Relaxed structures from a DFT study of P on In's site near the interface of Al2O3 on In-terminated InP(001)

They can include metastable forms and reference structures, such as a clean host or a free molecule. Learned potentials proposed many of the starting structures, and made any amorphous part.

A periodic cell (Al58H2In55O98P49, charge +2), relaxed in r2SCAN:
262
Lattice="11.8136 0 0 0 11.8136 0 0.3338 0.4991 31.6408" pbc="T T T"
In 6.454 5.715 -0.002
In 0.507 0.146 0.058
In 8.986 3.051 0.147
O 7.891 10.856 0.101
In 2.748 3.31 0.213
In 11.5 6.291 0.162
In 6.06 0.04 0.416
In 8.918 9.232 0.897
In 2.935 9.091 0.996
P 4.513 4.759 1.551
P 7.407 1.777 1.705
P 10.286 4.646 1.708
P 1.537 1.722 1.83
P 1.353 7.411 1.847
P 7.309 7.492 1.777
P 10.641 10.785 1.859
P 4.55 10.643 2.047
In 5.892 3.281 3.135
In 8.96 0.307 3.199
In 11.818 3.202 3.2
In 3.063 6.08 3.218
In 8.845 6.096 3.253
In 0.042 9.114 3.306
In 2.971 0.337 3.385
In 5.973 8.994 3.377
P 1.547 4.634 4.712
P 10.36 7.589 4.728
P 7.499 10.58 4.711
P 4.538 1.789 4.755
P 10.355 1.772 4.772
P 7.374 4.644 4.752
P 4.416 7.588 4.808
P 1.544 10.563 4.803
In 5.991 0.239 6.181
In 11.832 0.244 6.199
In 3.015 3.201 6.227
In 8.865 3.205 6.237
In 0.075 6.143 6.175
In 5.944 6.129 6.239
In 8.928 9.091 6.21
In 2.996 9.11 6.281
P 1.524 1.709 7.688
P 7.413 1.71 7.748
P 10.388 4.683 7.684
P 1.506 7.625 7.74
P 7.431 7.63 7.706
P 4.501 10.602 7.716
P 10.389 10.559 7.725
P 4.484 4.66 7.752
In 11.857 3.19 9.129
In 8.898 0.213 9.173
In 2.993 0.251 9.166
In 5.953 3.193 9.236
In 3.011 6.158 9.174
In 8.926 6.158 9.153
In 5.956 9.104 9.172
In 11.848 9.096 9.223
P 10.405 1.702 10.642
P 1.497 4.683 10.638
P 4.42 1.725 10.715
P 7.489 4.694 10.699
P 4.499 7.61 10.678
P 10.389 7.572 10.725
P 1.505 10.625 10.704
P 7.428 10.559 10.685
In 5.96 0.257 12.119
In 8.964 3.165 12.114
In 2.961 3.274 12.129
In 2.977 9.08 12.082
In 8.887 9.059 12.139
In 11.787 0.237 12.187
In 11.909 6.117 12.184
In 6.002 6.167 12.164
P 4.43 10.576 13.528
P 7.438 1.785 13.57
P 4.487 4.669 13.606
P 1.506 7.656 13.649
P 10.325 10.54 13.646
P 7.528 7.552 13.711
P 1.333 1.935 13.753
P 10.562 4.483 13.821
In 2.987 0.288 14.973
In 8.947 0.369 15.023
In 2.94 6.079 15.021
In 5.998 9.187 15.002
In 5.932 3.183 15.082
In 11.74 9.019 15.13
P 11.866 3.19 15.156
In 8.964 6.004 15.26
P 1.329 4.541 16.447
P 4.575 7.54 16.43
P 1.401 10.705 16.374
P 4.642 1.481 16.457
P 10.607 1.844 16.473
P 7.321 10.847 16.472
P 7.392 4.564 16.684
P 10.452 7.464 16.769
In 2.95 9.06 17.467
In 3.011 2.909 17.64
In 8.794 9.161 17.57
In 6.286 6.457 17.996
In 0.455 0.367 18.222
In 8.878 3.057 18.175
O 1.439 7.904 18.354
In 6.054 0.377 18.506
In 0.236 6.22 18.523
O 7.245 8.159 18.584
O 1.487 2.051 18.78
O 7.851 1.441 19.099
O 4.393 3.335 19.114
H 9.803 4.118 19.181
O 2.615 10.15 19.281
O 8.572 10.279 19.367
O 3.38 6.008 19.631
O 4.254 0.694 19.708
Al 1.263 8.977 19.741
O 5.591 10.282 19.791
O 0.67 4.634 19.873
Al 7.093 9.323 19.937
Al 4.572 4.821 19.989
O 6.064 5.807 19.971
O 11.375 9.36 19.977
O 11.481 11.829 20.066
Al 1.074 2.944 20.236
Al 10.057 10.692 20.334
Al 3.919 10.858 20.305
O 11.638 6.948 20.612
Al 4.335 2.23 20.733
Al 7.943 1.433 20.944
O 6.22 2.169 21.047
O 11.358 2.502 20.98
Al 3.051 6.796 21.12
O 2.214 8.308 21.077
O 2.553 2.939 21.208
O 9.496 0.466 21.333
Al 0.391 5.507 21.399
O 7.104 8.242 21.375
Al 6.16 6.713 21.549
Al 10.899 8.358 21.505
O 4.714 3.993 21.562
O 9.508 9.562 21.598
O 8.492 3.079 21.654
Al 11.317 0.85 21.845
O 3.127 10.633 21.954
Al 10.208 3.279 22.131
Al 6.641 3.666 22.096
O 2.061 5.64 22.095
O 4.493 6.898 22.122
O 7.26 11.941 22.091
O 4.235 1.138 22.302
O 10.869 4.904 22.397
O 1.205 0.909 22.529
O 6.865 5.426 22.544
Al 3.008 4.07 22.588
O 9.809 7.397 22.626
Al 2.114 9.24 22.612
Al 8.412 8.573 22.684
O 0.295 9.057 22.66
Al 5.906 1.027 22.8
Al 8.901 11.51 23.009
Al 2.808 12.11 22.989
O 10.797 11.455 23.202
O 10.925 2.262 23.4
O 6.441 2.642 23.523
O 1.549 3.724 23.746
Al 10.178 6.039 23.663
O 2.837 8.093 23.773
O 4.099 4.734 23.854
O 8.484 9.981 23.858
Al 1.01 2.028 23.96
Al 3.764 6.551 23.983
O 7.553 7.696 24.009
Al 11.729 10.22 23.977
O 8.754 1.12 24.129
Al 7.154 6.008 24.248
O 1.753 10.335 24.21
O 8.865 5.182 24.431
O 2.746 1.231 24.521
O 6.092 0.41 24.559
O 11.669 6.361 24.584
Al 7.249 1.735 24.788
Al 1.12 5.097 24.874
O 5.271 6.829 24.852
Al 10.223 1.626 25.091
Al 2.364 8.973 25.245
Al 8.123 8.947 25.292
O 12.012 1.411 25.395
Al 4.974 4.536 25.383
O 6.715 4.735 25.402
O 2.564 5.942 25.374
O 10.949 9.558 25.402
O 6.317 9.555 25.573
O 9.4 7.575 25.737
Al 8.452 4.121 25.89
Al 11.323 7.765 25.874
O 10.155 3.312 25.951
Al 6.032 11.229 26.044
Al 3.643 1.382 26.056
O 4.563 2.945 26.117
Al 5.37 8.154 26.053
O 7.76 2.49 26.235
O 0.994 4.266 26.447
O 1.205 8.315 26.371
O 3.693 8.738 26.354
O 9.677 0.457 26.468
O 4.516 11.794 26.721
O 8.549 9.713 26.894
Al 10.223 10.515 26.884
Al 0.705 0.966 26.989
O 4.46 5.308 27.002
Al 2.581 5.071 27.147
Al 11.357 3.586 27.236
O 11.059 6.529 27.19
Al 9.292 6.638 27.231
O 6.535 7.441 27.236
O 12.022 11.164 27.23
O 2.346 1.431 27.297
O 8.614 5.038 27.428
O 6.889 12.077 27.389
Al 8.378 1.277 27.581
Al 2.565 8.077 27.746
Al 4.784 3.628 27.888
O 11.494 1.988 28.034
O 1.893 6.415 28.099
Al 5.527 6.314 28.261
Al 7.63 8.85 28.256
O 3.041 3.778 28.368
O 10.779 9.418 28.415
O 4.128 7.533 28.532
Al 5.352 12.143 28.525
O 4.855 2.053 28.609
O 6.133 4.613 28.635
Al 12.053 6.129 28.554
O 6.059 9.678 28.615
O 8.548 2.668 28.748
O 8.816 7.466 28.656
O 11.638 4.425 28.815
O 1.971 9.513 28.85
Al 0.38 10.359 28.767
Al 3.035 1.906 28.931
Al 7.863 4.246 28.904
O 9.188 12.109 29.015
O 3.653 11.933 29.326
Al 10.627 1.22 29.411
Al 5.145 8.547 29.565
Al 9.988 8.391 29.678
O 11.451 7.109 29.806
O 8.449 9.533 29.77
O 6.099 7.087 29.923
O 11.771 11.71 29.891
Al 2.993 10.492 29.968
Al 8.023 11.203 29.988
O 6.422 12.018 30.009
O 1.722 2.154 30.148
Al 0.545 3.494 30.17
O 8.111 4.829 30.611
O 10.893 2.479 30.724
O 4.147 9.366 30.713
H 4.285 3.003 30.876
O 1.259 4.742 31.194
O 10.355 8.432 31.435
O 2.096 10.837 31.434

A periodic cell (Al58H2In55O98P49, charge -1, net moment 1 μB), relaxed in r2SCAN:
262
Lattice="11.8136 0 0 0 11.8136 0 0.3338 0.4991 31.6408" pbc="T T T"
In 6.456 5.726 0.004
In 0.505 0.141 0.077
In 8.986 3.065 0.144
O 7.894 10.859 0.104
In 2.76 3.323 0.225
In 11.5 6.311 0.161
In 6.067 0.051 0.425
In 8.927 9.242 0.913
In 2.937 9.096 1.007
P 4.518 4.771 1.538
P 7.41 1.794 1.692
P 10.285 4.661 1.687
P 1.544 1.729 1.816
P 1.353 7.418 1.835
P 7.312 7.502 1.758
P 10.646 10.796 1.855
P 4.551 10.654 2.033
In 5.895 3.294 3.141
In 8.967 0.329 3.202
In 11.822 3.215 3.186
In 3.061 6.083 3.217
In 8.846 6.11 3.251
In 0.048 9.125 3.313
In 2.975 0.347 3.388
In 5.977 9.006 3.371
P 4.544 1.797 4.734
P 10.369 1.795 4.742
P 1.545 4.635 4.681
P 7.38 4.658 4.729
P 10.36 7.599 4.703
P 7.508 10.589 4.671
P 4.418 7.597 4.772
P 1.552 10.574 4.785
In 6.01 0.246 6.171
In 11.846 0.269 6.198
In 3.006 3.2 6.22
In 8.886 3.227 6.232
In 0.072 6.143 6.165
In 5.941 6.141 6.231
In 8.931 9.11 6.203
In 3 9.108 6.275
P 1.531 1.719 7.677
P 7.445 1.717 7.69
P 4.47 4.669 7.696
P 10.397 4.7 7.666
P 1.506 7.616 7.69
P 7.429 7.647 7.661
P 4.517 10.601 7.662
P 10.391 10.591 7.673
In 8.924 6.187 9.149
In 3.021 0.24 9.157
In 8.938 0.259 9.181
In 5.963 3.2 9.171
In 11.863 3.207 9.16
In 2.981 6.131 9.17
In 5.96 9.114 9.164
In 11.848 9.109 9.171
P 4.488 1.723 10.625
P 10.417 1.727 10.643
P 1.514 4.677 10.643
P 7.459 4.695 10.606
P 4.487 7.599 10.607
P 1.515 10.593 10.616
P 7.443 10.587 10.622
P 10.385 7.636 10.654
In 2.961 9.053 12.043
In 5.995 0.273 12.104
In 2.926 3.111 12.117
In 9.008 3.298 12.114
In 5.989 6.154 12.109
In 8.897 9.118 12.123
In 0.149 0.329 12.175
In 11.793 6.079 12.162
P 4.466 10.529 13.449
P 7.478 1.814 13.529
P 4.495 4.618 13.518
P 10.371 10.631 13.549
P 7.45 7.617 13.616
P 1.455 7.654 13.583
P 1.399 1.91 13.706
P 10.48 4.583 13.738
In 2.963 0.277 14.763
In 2.957 6.082 14.889
In 9.014 0.423 15.02
In 5.974 9.19 14.984
In 5.956 3.188 15.065
In 9.002 6.144 15.096
In 11.653 9.038 15.083
P 11.213 3.881 16.324
P 1.379 10.739 16.305
P 4.721 1.321 16.353
P 1.613 4.302 16.374
P 4.501 7.559 16.437
P 7.361 10.814 16.438
P 7.461 4.588 16.596
P 10.541 1.798 16.729
P 10.506 7.46 16.71
In 2.857 9.125 17.465
In 8.835 9.101 17.506
In 3.102 2.596 17.643
In 6.314 6.425 17.877
In 0.409 0.312 18.235
In 8.796 2.998 18.209
In 1.477 5.764 18.392
O 1.47 7.794 18.364
In 6.048 12.081 18.43
O 7.244 8.113 18.54
O 1.513 1.967 18.852
O 4.374 3.282 19.148
O 7.733 1.361 19.157
O 2.484 10.098 19.316
H 9.41 4.04 19.441
O 8.539 10.218 19.377
O 4.239 0.647 19.731
O 3.273 5.929 19.686
Al 1.113 8.696 19.823
O 5.52 10.193 19.763
O 5.978 5.85 19.922
Al 7.054 9.273 19.868
O 0.709 4.592 19.957
Al 4.572 4.777 19.979
O 11.265 9.304 19.959
O 11.486 11.755 20.132
Al 1.09 2.89 20.281
Al 10.016 10.656 20.312
Al 3.84 10.796 20.264
Al 4.332 2.188 20.741
O 11.927 7.128 20.808
Al 7.906 1.4 20.957
O 11.36 2.463 21.014
O 6.196 2.161 21.124
O 2.342 8.338 21.102
Al 3.063 6.791 21.203
O 9.474 0.466 21.344
O 2.566 2.905 21.257
Al 0.415 5.554 21.399
O 7.114 8.23 21.358
Al 6.171 6.699 21.506
O 4.712 4.016 21.576
Al 10.9 8.403 21.559
O 8.469 3.048 21.723
O 9.511 9.633 21.686
Al 11.313 0.785 21.791
O 3.13 10.665 21.979
Al 10.203 3.271 22.125
Al 6.654 3.655 22.125
O 4.524 6.873 22.145
O 7.242 11.932 22.137
O 2.096 5.626 22.164
O 4.224 1.172 22.349
O 10.858 4.923 22.347
O 6.884 5.429 22.53
O 1.179 0.904 22.554
Al 3.03 4.047 22.607
O 9.793 7.415 22.624
Al 2.141 9.27 22.613
Al 8.388 8.597 22.684
O 0.319 9.151 22.662
Al 5.896 1.049 22.811
Al 8.899 11.498 23.003
Al 2.801 12.137 22.995
O 10.79 11.508 23.258
O 10.912 2.348 23.467
O 6.421 2.667 23.577
Al 10.181 6.032 23.624
O 1.556 3.72 23.77
O 2.842 8.097 23.784
O 4.106 4.721 23.887
O 8.458 9.991 23.892
Al 0.961 2.043 23.955
Al 3.762 6.54 23.993
O 7.545 7.704 24.018
Al 11.753 10.274 24
O 8.745 1.112 24.148
Al 7.161 6.013 24.233
O 1.77 10.349 24.259
O 8.876 5.196 24.433
O 2.734 1.233 24.543
O 6.074 0.423 24.586
O 11.658 6.361 24.575
Al 7.249 1.732 24.802
Al 1.116 5.098 24.866
O 5.263 6.837 24.862
Al 10.217 1.631 25.085
Al 2.36 8.97 25.252
Al 8.112 8.951 25.301
O 12.005 1.412 25.41
Al 4.995 4.515 25.391
O 6.728 4.756 25.409
O 2.553 5.947 25.384
O 10.953 9.569 25.404
O 6.305 9.559 25.592
O 9.393 7.594 25.753
Al 8.455 4.129 25.892
Al 11.313 7.769 25.866
O 10.143 3.314 25.983
Al 3.643 1.375 26.058
O 4.575 2.934 26.137
Al 5.362 8.155 26.056
Al 6.03 11.236 26.055
O 7.754 2.5 26.247
O 0.987 4.273 26.45
O 1.197 8.309 26.377
O 3.685 8.735 26.37
O 9.676 0.463 26.484
O 4.516 11.793 26.745
O 8.54 9.723 26.902
Al 10.218 10.52 26.88
Al 0.71 0.967 26.993
O 4.46 5.304 27.002
Al 2.577 5.073 27.139
Al 11.36 3.581 27.242
O 11.055 6.53 27.188
Al 9.289 6.644 27.235
O 6.526 7.445 27.243
O 12.026 11.165 27.234
O 2.349 1.428 27.307
O 8.603 5.05 27.434
O 6.89 12.082 27.402
Al 8.378 1.288 27.588
Al 2.557 8.072 27.749
Al 4.777 3.625 27.897
O 11.501 1.986 28.043
O 1.888 6.411 28.104
Al 5.521 6.314 28.263
Al 7.621 8.858 28.258
O 3.034 3.779 28.365
O 10.774 9.424 28.412
O 4.118 7.525 28.541
Al 5.35 12.144 28.534
O 4.852 2.055 28.628
O 6.124 4.615 28.641
Al 12.046 6.127 28.553
O 6.045 9.68 28.616
O 8.811 7.474 28.659
O 8.53 2.677 28.756
O 11.634 4.424 28.819
Al 0.377 10.359 28.768
Al 3.033 1.905 28.941
Al 7.856 4.257 28.907
O 1.967 9.51 28.854
O 9.19 12.125 29.031
O 3.652 11.93 29.336
Al 10.641 1.217 29.421
Al 5.139 8.544 29.567
Al 9.983 8.403 29.676
O 11.441 7.112 29.8
O 8.441 9.544 29.762
O 6.099 7.089 29.919
O 11.775 11.704 29.896
Al 2.989 10.489 29.974
Al 8.026 11.214 29.995
O 6.422 12.018 30.014
O 1.712 2.147 30.141
Al 0.55 3.494 30.175
O 8.112 4.847 30.604
O 10.894 2.483 30.723
O 4.141 9.36 30.712
H 4.266 3.009 30.856
O 1.272 4.747 31.181
O 10.366 8.463 31.422
O 2.091 10.831 31.435

A periodic cell (Al58H2In55O98P49, charge -2), relaxed in r2SCAN:
262
Lattice="11.8136 0 0 0 11.8136 0 0.3338 0.4991 31.6408" pbc="T T T"
In 6.459 5.729 0.005
In 0.505 0.141 0.082
In 8.986 3.065 0.139
O 7.887 10.856 0.104
In 2.762 3.323 0.227
In 11.497 6.317 0.16
In 6.063 0.056 0.421
In 8.927 9.245 0.915
In 2.938 9.099 1.01
P 4.513 4.78 1.53
P 7.404 1.802 1.682
P 10.278 4.667 1.677
P 1.536 1.737 1.815
P 1.347 7.425 1.828
P 7.307 7.508 1.753
P 10.641 10.804 1.852
P 4.545 10.665 2.028
In 5.887 3.302 3.135
In 8.959 0.339 3.197
In 11.812 3.225 3.181
In 3.053 6.089 3.213
In 8.84 6.114 3.248
In 0.043 9.132 3.311
In 2.967 0.355 3.387
In 5.971 9.015 3.365
P 4.535 1.807 4.724
P 10.355 1.811 4.73
P 1.53 4.648 4.669
P 7.371 4.666 4.719
P 10.352 7.608 4.693
P 7.498 10.602 4.657
P 4.406 7.609 4.756
P 1.544 10.583 4.776
In 5.999 0.256 6.167
In 11.834 0.285 6.185
In 2.989 3.211 6.209
In 8.872 3.237 6.234
In 5.928 6.153 6.219
In 11.875 6.156 6.167
In 8.92 9.122 6.191
In 2.991 9.118 6.271
P 7.408 7.668 7.636
P 10.375 10.612 7.646
P 1.517 1.731 7.659
P 7.428 1.727 7.682
P 4.448 4.686 7.668
P 10.383 4.714 7.656
P 1.496 7.632 7.681
P 4.504 10.615 7.652
In 8.901 6.21 9.132
In 3.003 0.254 9.152
In 8.927 0.267 9.179
In 5.928 3.211 9.153
In 11.851 3.217 9.157
In 2.973 6.142 9.167
In 5.946 9.128 9.162
In 11.836 9.143 9.153
P 4.461 1.739 10.613
P 10.391 1.746 10.624
P 1.497 4.698 10.623
P 7.409 4.725 10.555
P 4.472 7.618 10.599
P 10.357 7.684 10.607
P 1.494 10.621 10.608
P 7.427 10.599 10.615
In 2.938 9.07 12.037
In 5.978 0.293 12.097
In 2.897 3.132 12.118
In 8.979 3.371 12.066
In 11.719 6.097 12.113
In 5.987 6.183 12.114
In 8.877 9.125 12.133
In 11.934 0.36 12.181
P 4.462 10.534 13.436
P 7.471 1.843 13.486
P 4.482 4.635 13.495
P 1.422 7.658 13.537
P 10.351 10.652 13.543
P 10.526 4.529 13.646
P 7.486 7.589 13.634
P 1.395 1.916 13.718
In 2.958 0.273 14.773
In 2.901 6.069 14.864
In 9.022 0.492 15.012
In 5.94 3.19 15.036
In 5.982 9.178 14.957
In 9.112 6.04 15.088
In 11.658 9.059 15.062
P 1.36 10.758 16.318
P 4.696 1.351 16.358
P 1.564 4.354 16.386
P 4.49 7.554 16.398
P 7.349 10.83 16.408
P 7.445 4.588 16.569
P 10.509 1.892 16.749
P 10.52 7.475 16.691
P 11.228 3.957 16.814
In 2.859 9.128 17.421
In 8.824 9.104 17.455
In 3.078 2.674 17.621
In 6.3 6.426 17.846
In 0.303 0.408 18.188
In 8.726 3.017 18.23
In 1.456 5.772 18.427
O 1.495 7.802 18.372
In 6.04 12.073 18.403
O 7.25 8.103 18.513
O 1.554 1.935 18.871
O 7.718 1.333 19.164
O 4.382 3.267 19.158
O 2.54 10.07 19.314
O 8.573 10.186 19.361
H 9.188 4.056 19.528
O 4.277 0.623 19.749
O 3.279 5.92 19.703
Al 1.19 8.77 19.796
O 5.547 10.166 19.774
O 5.983 5.847 19.911
Al 7.081 9.251 19.85
O 0.763 4.57 20.007
Al 4.581 4.769 19.978
O 11.322 9.284 19.98
O 11.502 11.733 20.127
Al 1.112 2.865 20.285
Al 10.047 10.617 20.299
Al 3.879 10.776 20.269
Al 4.343 2.172 20.734
O 11.925 7.075 20.841
Al 7.911 1.378 20.957
O 11.375 2.441 21.022
O 6.205 2.152 21.139
O 2.34 8.329 21.118
Al 3.069 6.784 21.21
O 9.482 0.445 21.345
O 2.585 2.88 21.276
O 7.139 8.209 21.348
Al 0.439 5.521 21.436
Al 6.181 6.688 21.495
O 4.729 4.015 21.581
Al 10.936 8.37 21.558
O 9.539 9.602 21.675
Al 11.326 0.752 21.77
O 8.478 3.02 21.751
O 3.142 10.652 21.987
Al 10.214 3.244 22.131
Al 6.664 3.645 22.129
O 4.538 6.872 22.148
O 2.126 5.622 22.205
O 7.252 11.923 22.151
O 4.236 1.163 22.357
O 10.873 4.89 22.373
O 6.897 5.421 22.529
O 1.185 0.884 22.559
Al 3.054 4.03 22.611
O 9.807 7.399 22.64
Al 2.149 9.261 22.624
Al 8.409 8.579 22.673
O 0.331 9.129 22.685
Al 5.907 1.048 22.811
Al 8.911 11.491 23.002
Al 2.813 12.13 22.992
O 10.799 11.497 23.261
O 10.922 2.341 23.486
O 6.428 2.664 23.589
Al 10.195 6.012 23.625
O 1.568 3.703 23.776
O 2.856 8.091 23.795
O 4.121 4.708 23.894
O 8.473 9.979 23.882
Al 0.962 2.029 23.952
Al 3.768 6.526 23.98
O 7.55 7.697 24.017
Al 11.76 10.264 24.004
O 8.755 1.097 24.161
Al 7.174 6.004 24.229
O 1.776 10.341 24.274
O 8.885 5.189 24.444
O 2.742 1.221 24.546
O 6.081 0.42 24.594
O 11.667 6.347 24.585
Al 7.259 1.725 24.804
Al 1.128 5.083 24.865
O 5.263 6.824 24.866
Al 10.227 1.622 25.089
Al 8.119 8.945 25.291
Al 2.367 8.961 25.259
O 12.015 1.403 25.417
Al 5.004 4.52 25.398
O 6.738 4.757 25.417
O 2.562 5.933 25.39
O 10.959 9.562 25.412
O 6.309 9.553 25.59
O 9.397 7.59 25.757
Al 8.461 4.123 25.897
Al 11.319 7.758 25.864
O 10.146 3.305 25.995
Al 5.365 8.147 26.049
Al 3.652 1.373 26.056
O 4.581 2.936 26.144
Al 6.038 11.23 26.057
O 7.758 2.494 26.252
O 1.203 8.299 26.384
O 3.691 8.728 26.381
O 9.685 0.458 26.496
O 0.993 4.266 26.454
O 4.524 11.792 26.751
O 8.541 9.719 26.898
Al 10.223 10.512 26.88
Al 0.721 0.96 26.997
O 4.465 5.303 27.012
Al 2.581 5.068 27.14
Al 11.368 3.573 27.244
O 11.057 6.526 27.192
Al 9.292 6.641 27.235
O 6.523 7.445 27.248
O 12.036 11.158 27.239
O 2.359 1.425 27.309
O 8.607 5.046 27.439
O 6.898 12.075 27.407
Al 8.383 1.286 27.592
Al 2.56 8.064 27.755
Al 4.781 3.623 27.901
O 11.511 1.979 28.048
O 1.89 6.404 28.11
Al 5.521 6.313 28.268
Al 7.618 8.856 28.252
O 3.038 3.776 28.371
O 10.774 9.423 28.415
Al 5.352 12.14 28.532
O 4.858 2.052 28.633
O 6.125 4.614 28.649
Al 12.047 6.121 28.556
O 4.116 7.519 28.556
O 6.043 9.68 28.615
O 8.81 7.473 28.657
O 8.527 2.675 28.763
O 11.635 4.419 28.822
Al 0.379 10.353 28.773
Al 3.038 1.903 28.942
Al 7.857 4.257 28.909
O 1.968 9.503 28.861
O 9.192 12.126 29.04
O 3.654 11.927 29.336
Al 10.648 1.21 29.424
Al 5.141 8.545 29.569
Al 9.979 8.403 29.674
O 11.437 7.108 29.799
O 8.438 9.543 29.757
O 6.105 7.093 29.921
O 11.777 11.697 29.9
Al 2.991 10.487 29.976
Al 8.024 11.212 29.996
O 6.421 12.016 30.013
O 1.716 2.142 30.141
Al 0.554 3.49 30.175
O 8.115 4.851 30.602
O 10.898 2.479 30.724
O 4.146 9.362 30.715
H 4.268 2.993 30.867
O 1.276 4.745 31.177
O 10.366 8.47 31.418
O 2.093 10.833 31.435
